Calculations on the second transition state in the aqueous oxidation of the Si-Si bond of SiH2-SiH2 in the ring SiH2(SiH2)4 (a cluster model of amorphous silicon) by H2O2 (3 further explicit waters, etchant at 1 mol/L, multistep oxidation; at this point: Si-O forms, Si-Si breaks, O-O breaks and H transfer) with B3LYP-D4/C-PCM yield a distance between the central Si and the leaving Si of 2.445 Å and a modulus of the imaginary frequency ω_i of 538 1/cm. With B3LYP-D4/C-PCM, we obtain for the transition state in the aqueous oxidation of the Si-Si bond of Si(SiH3)(OH)2-SiH3 (a cluster model of silicon) by Br2 (3 further explicit waters, etchant at 1 mol/L, one-step oxidation; at this point: 2 Si-Br bonds form, Si-Si breaks and Br-Br breaks) a distance between the central Si and the leaving Si of 2.527 Å, a modulus of the imaginary frequency ω_i of 140 1/cm, a silicon–bromine separation along the forming bond of 3.074 Å and an angle between the incoming and leaving groups at the reaction center of 62 degrees. Calculations on the first transition state in the aqueous cleavage of the Si-Si bond of Si(SiH3)2F-SiH3 (a cluster model of silicon) by water (helped by H3PO4) (3 further explicit waters, etchant at 1 mol/L, associative path; at this point: Si-O forms and 2 H transfers) with B3LYP-D4/C-PCM yield a distance between the central Si and the leaving Si of 2.354 Å, a modulus of the imaginary frequency ω_i of 732 1/cm, a silicon–oxygen separation along the forming bond of 1.851 Å and an angle between the incoming and leaving groups at the reaction center of 97 degrees. With B3LYP-D4/C-PCM, we obtain for the second transition state in the aqueous cleavage of the Si-Si bond of SiH(OH)-SiH2 in the ring SiH(OH)(SiH2)5 (a cluster model of amorphous silicon) by HF (3 further explicit waters, etchant at 1 mol/L, associative path; at this point: Si-Si breaks) a distance between the central Si and the leaving Si of 3.645 Å and a modulus of the imaginary frequency ω_i of 54 1/cm.